First-principles data

When an ordered monolayer of the thiol C2H6S (R-SH → RS* + H*, R = ethyl, H* on a surface anion) on pristine α-Al2O3(0001) is calculated with rev-vdW-DF2 (remark: this kind of calculation missed its lab check), the grafting density giving the lowest per-molecule energy (of 2.56, 3.41 and 5.11) is 2.56 molecules/nm².
We ran BEEF-vdW on rev-vdW-DF2 geometries on an ordered monolayer of the thiol C4H10S (R-SH → RS* + H*, R = butyl, H* on a surface anion) on bare rutile TiO2(110) (remark: this kind of calculation missed its lab check; sensitive to the slab's thickness; at one density or more, not every molecule is bonded to the surface; at one density or more, protons moved, so the layer isn't quite the equation's product) and found that its grafting density giving the lowest per-molecule energy (of 2.61, 3.49 and 5.23) is 3.49 molecules/nm².
We ran rev-vdW-DF2 on an ordered monolayer of the phosphonic acid C6H7O3P (R-PO(OH)2 → RPO3H* + H*, R = phenyl, H* on a surface anion) on bare Cu2O(111) surface (remark: this kind of calculation missed its lab check; a non-stoichiometric surface may be more stable; at one density or more, not every molecule is bonded to the surface; at one density or more, protons moved, so the layer isn't quite the equation's product; at one density or more, includes a rearrangement of the surface) and found that its optimal packing density in terms of energy per molecule, comparing 3.23 and 4.84 is 3.23 molecules/nm².
When an ordered monolayer of the alkene C14H25F3 (Si-H* + R-CH=CH2 → Si-CH2CH2R*, R = 12,12,12-trifluorododecyl) on Si(111), with one H on each top Si atom is calculated with rev-vdW-DF2 (remark: this kind of calculation missed its lab check), the optimal packing density in terms of energy per molecule, comparing 3.13 and 3.91 is 3.91 molecules/nm².
We ran optB88-vdW on rev-vdW-DF2 geometries on an ordered monolayer of the carboxylic acid C13H26O2 (R-COOH → RCOO* + ½ H2, R = dodecyl) on clean Co(0001) (remark: this kind of calculation missed its lab check) and found that its grafting density giving the lowest per-molecule energy (of 3.81, 4.76 and 5.44) is 4.76 molecules/nm².
When an ordered monolayer of the aminosilane C12H29NSi (O-H* + R-SiMe2(NMe2) → O-SiMe2R* + HNMe2, R = octyl) on α-quartz SiO2(0001) surface with a geminal silanol density of 9.7 nm⁻² is calculated with r2SCAN+rVV10 on rev-vdW-DF2 geometries (remark: this kind of calculation missed its lab check), the grafting density giving the lowest per-molecule energy (of 1.95, 2.44 and 3.25) is 1.95 molecules/nm².
When an ordered monolayer of the carboxylic acid C13H10O2 (R-COOH → RCOO* + ½ H2, R = biphenyl-4-yl) on bare Ru(0001) is calculated with rev-vdW-DF2 (remark: this kind of calculation missed its lab check), the grafting density giving the lowest per-molecule energy (of 3.17, 3.97 and 4.54) is 4.54 molecules/nm².
When an ordered monolayer of the carboxylic acid C12H24O3 (R-COOH → RCOO* + H*, R = 11-hydroxyundecyl, H* on a surface anion) on bare m-WO3(001) surface is calculated with optB88-vdW on rev-vdW-DF2 geometries (remark: this kind of calculation missed its lab check; at one density or more, protons moved, so the layer isn't quite the equation's product), the optimal packing density in terms of energy per molecule, comparing 1.84 and 3.69 is 3.69 molecules/nm².
When an ordered monolayer of the sulfonic acid C12H26O3S (R-SO3H → RSO3* + H*, R = dodecyl, H* on a surface anion) on bare m-HfO2(001) surface is calculated with r2SCAN+rVV10 on rev-vdW-DF2 geometries (remark: this kind of calculation missed its lab check; at one density or more, includes a rearrangement of the surface), the optimal packing density in terms of energy per molecule, comparing 2.53 and 3.79 is 2.53 molecules/nm².
We ran BEEF-vdW on rev-vdW-DF2 geometries on an ordered monolayer of the amine C8H19N (R-NH2 → RNH2*, R = octyl) on clean Cu(111) (remark: this kind of calculation missed its lab check; at one density or more, not every molecule is bonded to the surface) and found that its grafting density giving the lowest per-molecule energy (of 3.64, 4.55 and 5.21) is 5.21 molecules/nm².
When an ordered monolayer of the thiol C8H18S (R-SH → RS* + ½ H2, R = octyl) on clean Rh(111) is calculated with r2SCAN+rVV10 on rev-vdW-DF2 geometries (remark: this kind of calculation missed its lab check), the grafting density giving the lowest per-molecule energy (of 4.02, 4.6 and 5.36) is 4.02 molecules/nm².
When an ordered monolayer of the aminosilane C22H49NSi (O-H* + R-SiMe2(NMe2) → O-SiMe2R* + HNMe2, R = octadecyl) on 4H-SiC(0001), with one OH on each top Si atom is calculated with BEEF-vdW on rev-vdW-DF2 geometries (remark: this kind of calculation missed its lab check; on the hexagonally stacked one of this polytype's two terraces), the grafting density giving the lowest per-molecule energy (of 2.04, 2.44 and 3.05) is 2.04 molecules/nm².
We ran r2SCAN+rVV10 on rev-vdW-DF2 geometries on an ordered monolayer of the carboxylic acid C5H10O2 (R-COOH → RCOO* + ½ H2, R = butyl) on bare Mo(110) (remark: this kind of calculation missed its lab check; at one density or more, a carboxylate has bent over, and binds through its carbon too) and found that its grafting density giving the lowest per-molecule energy (of 3.58, 4.09 and 4.77) is 3.58 molecules/nm².
We ran r2SCAN+rVV10 on rev-vdW-DF2 geometries on an ordered monolayer of the phosphonic acid C4H11O3P (R-PO(OH)2 → RPO3* + H2, R = butyl) on bare TiN(100) (remark: this kind of calculation missed its lab check) and found that its grafting density giving the lowest per-molecule energy (of 3.2, 3.74 and 4.48) is 3.20 molecules/nm².
We ran BEEF-vdW on rev-vdW-DF2 geometries on an ordered monolayer of the carboxylic acid C7H6O2 (R-COOH → RCOO* + H*, R = phenyl, H* on a surface anion) on bare m-ZrO2(-111) surface (remark: this kind of calculation missed its lab check) and found that its optimal packing density in terms of energy per molecule, comparing 2.25 and 4.51 is 2.25 molecules/nm².
When an ordered monolayer of the phosphonic acid C12H27O3P (R-PO(OH)2 → RPO3* + H2, R = dodecyl) on bare W(110) is calculated with rev-vdW-DF2 (remark: this kind of calculation missed its lab check), the grafting density giving the lowest per-molecule energy (of 3.54, 4.04 and 4.72) is 4.72 molecules/nm².
When an ordered monolayer of the thiol C18H38S (R-SH → RS* + ½ H2, R = octadecyl) on clean Ir(111) is calculated with r2SCAN+rVV10 on rev-vdW-DF2 geometries (remark: this kind of calculation missed its lab check), the grafting density giving the lowest per-molecule energy (of 3.93, 4.49 and 5.24) is 3.93 molecules/nm².